F-terminated Ge(100)-(2×1) (one F per dimer atom), etch step (*Ge)GeF3 + F2(g) → *GeF + GeF4(g) (F2 breaking the last Ge-Ge back bond; once the site has reacted with 2 F2), 1.28 nm² supercell by r²SCAN+rVV10 (remark: may include the relief of strain in an etched pit) → outward surface dipole change per cell from before to after the step, with any gas-phase product removed 0.11 e Å
F-terminated Si(100)-(2×1) (one F per dimer atom), etch step (*Si)2(*SiF)SiF + NF3(g) → (*Si)(*SiF)SiF2 + *Si(NF2) (NF3 breaking the Si-Si back bond), 1.18 nm² supercell by r²SCAN+rVV10 (remark: other bonds change too) → change Δp in the outward component of the cell's electric dipole moment from the starting surface to the final state with products adsorbed -0.04 e Å
OH-terminated α-cristobalite SiO2(101) with 4.9 OH nm⁻² as single silanols, reaction O-SiH(NMe2)2* + MeOH → O-SiH(NMe2)(OMe)* + HNMe2 (co-reactant's ligand exchange; following O-H* + SiH(NMe2)3 → O-SiH(NMe2)2* + HNMe2; the grafted Si is bonded to one O of the surface), 1.63 nm² surface cell by r²SCAN+rVV10 → outward dipole moment change Δμ per cell after the reaction step, relative to the surface before it, excluding any gas-phase product -0.04 e Å